## hexagonal lanthanum sesquioxide, Si_La center, in its lowest form at each charge
HSE06 results
remark: not checked against measurements
E(+1/-1) - E_VBM: 4.70 eV
pressure dependence of the (+1/-1) level above E_V, d(E_T − E_V)/dP: 21 meV/GPa
d(E_C − E_T)/dp, +1/-1 level: -16 meV/GPa

## amorphous In-Zn oxide (In:Zn = 1:2), O atom (bonded to 2 In and 2 Zn; 3.49 Å from the defect) at interstitial H (charge -1; as H on metal; nearest metals Zn at 1.6 Å, Zn at 1.8 Å, Zn at 2.3 Å, Zn at 3.1 Å and In at 3.3 Å)
HSE06 on r2SCAN geometries results
remark: such values missed their lab check; a learned potential made the glass; usually not the lowest form at this charge; includes a lasting rearrangement of the glass
¹⁷O quadrupolar coupling constant C_Q: -2.60 MHz

## Si(OEt)4 adsorbed on hydroxylated α-Al2O3(0001), with 15.3 bridging OH per nm², coverage 0.73 per nm², intact
rev-vdW-DF2//r2SCAN+rVV10 results
remark: not checked against measurements
adsorption energy, negative when adsorption is favourable: -0.99 eV

## gas-phase dissociation Si(iBu)F2 → SiF2 + iBu
r2SCAN-D4//ωB97X-D3(BJ) results
remark: not checked against measurements
bond cleavage energy at 0 K: 1.78 eV

## gallium mononitride (GaN) (F-43m), 1/2[110](001) slip, between atomic planes 1.12 Å apart
PBEsol on r2SCAN geometries results
remark: not checked against measurements
unstable stacking fault energy γ_usf with relaxation only normal to the slip plane: 4657 mJ/m²

## isolated neutral Li–In atom pair, lowest electronic state found, relative to the separate atoms
scalar-relativistic PBE0 results
remark: not checked against measurements
pair interaction energy at an interatomic distance of 0.8 Å: 79.25 eV
pair interaction energy at an interatomic distance of 0.9 Å: 50.55 eV
pair interaction energy at an interatomic distance of 1 Å: 32.95 eV
pair interaction energy at an interatomic distance of 1.1 Å: 22.02 eV
pair interaction energy at an interatomic distance of 1.2 Å: 15.07 eV
pair interaction energy at an interatomic distance of 1.3 Å: 10.48 eV

## polar orthorhombic (Pca21) HfO2 with Sc on 12.5% of the cation sites and F on 6.25% of the anion sites, stress-free, one quasi-random Hf28Sc4O60F4 cell, uniform polarization reversal with oxygen crossing the cation planes, through Pbcm
HSE06 on r2SCAN+rVV10 geometries results
calculated E_gap (at the transition state): 5.78 eV

## elemental silicon (Si), As_Si center
r2SCAN with HSE06 band edges + a hydrogenic model with r2SCAN's band mass results
remark: this method missed its lab check
E(+1/0) - E_VBM: 1.11 eV
E_CBM - E(+1/0): 0.03 eV
expt.: Si (Fd-3m): defect level below the conduction band = 0.054 eV (for As, shallow donor); Si (diamond, Fd-3m): defect level below the conduction band = 0.054 eV (for As, donor)

## rutile TiO2 with 2 Ti replaced by Ga and 2 by Sb in a supercell of 8 formula units, lowest arrangement found, stress-free, space group Cmmm, the ideal rutile cell's axes a ≤ b, single domain at 0 K and fixed strain
LDA results
remark: the same calculation in r2SCAN+rVV10 missed its lab check; undoped rutile TiO2 comes out much too soft
smallest eigenvalue of the static dielectric tensor: 20.7
median eigenvalue of the static permittivity tensor ε_s: 29.4
largest principal static dielectric constant: 78.8

## bare Ru(0001) versus methylated amorphous SiO2 (a model of SiOCH), with 2.8 Si-CH3 and 1.4 OH per nm², initial uptake of dicarbonyl(cyclopentadienyl)(ethyl)ruthenium after the inhibitor aniline (100 Pa; a layer with a one-molecule gap in each cell wherever it stays), precursor at 10 Pa
transition-state theory on r2SCAN+rVV10 (no better than guessing on published processes) results
remark: this method missed its lab check on sticking probabilities; first steps on ideal surfaces, not a film's selectivity; one patch of a glass that a learned potential made; the slab may have a lower form; this approach missed its lab check on selectivity; uptake on Ru(0001) may be too high; uptake on SiOCH is rough
log10 of the Ru(0001)/SiOCH uptake rate ratio at 150 °C: 15.0
log10 of the Ru(0001)/SiOCH uptake rate ratio at 250 °C: 12.3
log10 of the Ru(0001)/SiOCH uptake rate ratio at 350 °C: 10.4

## niobium monoarsenide (NbAs) (I4_1md), isolated [110] wire in vacuum, 0.43 nm in diameter,, 4 atoms per repeat, as Nb2As2
PBEsol on rescaled r2SCAN geometries results
remark: this method missed its lab check on elements' work functions
work function: 4.51 eV

## Ta(HN(CH3)2)(NH2)* dissociation to Ta(NH2)* + HN(CH3)2* on ε-TaN(10-11) (N-terminated)
r2SCAN+rVV10//rev-vdW-DF2 results
remark: this method puts whole depositions too far uphill
surface reaction energy ΔE, each adsorbate in its own cell: -0.23 eV

## Mo(110) surface with a 1/2 ML (2×1) oxygen overlayer in threefold sites, surface Mo atom (bonded to O and 10 Mo, and to S of the adsorbate; 1.1 Å below the adsorbate-free surface's top heavy atom) beside intact adsorbed EtSH, coverage 0.89 per nm²
PBEsol ΔSCF on r2SCAN+rVV10 geometries results
remark: its lab check passed, but had no case like this; at best metastable, as a reacted form is lower
Mo 3d5/2 core-level binding energy relative to E_F (calibrated against one experimental peak): 228.09 eV
Mo 3d5/2 chemical shift referenced to the substrate's own Mo 3d5/2 line: 0.19 eV

## atomic Br adsorbed on bare CoSi2(111), ending in a Si-Co-Si trilayer, coverage 0.91 per nm²
r2SCAN+rVV10 results
remark: not checked against measurements
adsorption energy, negative when adsorption is favourable: -3.06 eV
adsorption energy E_ads, with ½ E(Br2) as the adsorbate reference: -1.90 eV

## cleavage of free SnS2⁺ into SnS and S with the charge retained on the S fragment
ωB97M-V//ωB97X-D3(BJ) results
remark: not checked against measurements
energy change on dissociation at 0 K: 3.09 eV

## β-Ga2O3 (C2/m), interstitial O, charge +1, spin 1/2, about C1 symmetry, nucleus: O with 3 Ga at 1.84 to 1.94 Å, 2.54 Å from the atom with the most spin
r2SCAN on HSE06 geometries results
nuclear quadrupole coupling constant of ¹⁷O: 5.29 MHz
Voronoi spin population of the atom: 0.044 electrons

## Ta(NtBu)(NEt2)3 adsorbed on amorphous Si3N4 with 4.3 NH2 and 4.3 NH per nm², coverage 0.43 per nm², intact
HSE06-D3//r2SCAN+rVV10 results
remark: not checked against measurements; one small patch, and a learned potential made the glass; the surface is metastable, as it has a lower form
adsorption energy, negative when adsorption is favourable: -1.36 eV

## C2H4* → 2 CH2* on Al/Ni-terminated NiAl(110)
RPBE//rev-vdW-DF2 results
remark: not checked against measurements
surface reaction energy ΔE, each adsorbate in its own cell: 1.39 eV

## reaction H2O* + O* → 2 OH* on Si-terminated C49-TiSi2(021) (axes a < c < b)
optB88-vdW//rev-vdW-DF2 results
remark: not checked against measurements
surface reaction energy ΔE, each adsorbate in its own cell: -0.90 eV

## OH-terminated m-HfO2(-111) (terminal OH: 2.3 nm⁻², bridging OH: 2.3 nm⁻²), surface Hf atom (bonded to 6 O, and to O of the adsorbate; 1.8 Å below the adsorbate-free surface's top heavy atom) beside intact adsorbed MeOH, coverage 0.76 per nm²
HSE06 ΔSCF on r2SCAN+rVV10 geometries results
remark: its lab check passed, but had no case like this; less sure for a transition metal in a compound
Hf 4f7/2 chemical shift referenced to the substrate's own Hf 4f7/2 line: 0.19 eV

## CH3CH* ⟶ CH2CH* + H* dissociation on the mixed Ru/Si-terminated (110) facet of RuSi (CsCl type)
harmonic transition-state theory on r2SCAN+rVV10//rev-vdW-DF2 results
remark: the same calculation in rev-vdW-DF2 missed its lab check on barriers
log10 of the forward rate coefficient in s⁻¹ at 200 °C: 10.1
log10 of the forward rate coefficient in s⁻¹ at 300 °C: 10.5
log10 of the forward rate coefficient in s⁻¹ at 400 °C: 10.8
log₁₀(k_−1/s⁻¹), reverse step, per site with θ = 1 for each reacting adsorbate, T = 300 °C: 8.0

## Ruddlesden-Popper form of Ba3Ti2O7, (001) film at +2% biaxial strain, space group Fmm2, the ideal Ruddlesden-Popper cell's axes a ≤ b, single domain at 0 K and fixed strain
LDA results
remark: the same calculation in r2SCAN+rVV10 missed its lab check; the cell is polar, so this may be a frozen ferroelectric's response
smallest eigenvalue of the static dielectric tensor: 23.2
median eigenvalue of the static permittivity tensor ε_s: 33.6
largest principal static dielectric constant: 53.9

## thermal atomic layer deposition of CoAl on the Al/Co-terminated CoAl(110) surface with cyclopentadienylcobalt dicarbonyl followed by AlCl3 and then H2, doses: 10 Pa for 2 s then 100 Pa for 10 s then 100 Pa for 10 s, with 5 s purges
a mean-field microkinetic model on rev-vdW-DF2 (worse than guessing on published processes) results
remark: this model missed its lab check; the model has no sink for the precursor's carbon, so any that stays limits growth; no growth of CoAl; that may be false, as this functional puts deposition too far uphill
net GPC (Al, 300 °C): 0.00 atoms/nm²
net GPC (Co, 300 °C): 0.00 atoms/nm²

## reaction CN* → C* + N* on Ni/Si-terminated NiSi(010) (axes b < a < c)
RPBE//rev-vdW-DF2 results
energy barrier for the surface reaction from the adsorbed initial state: 1.86 eV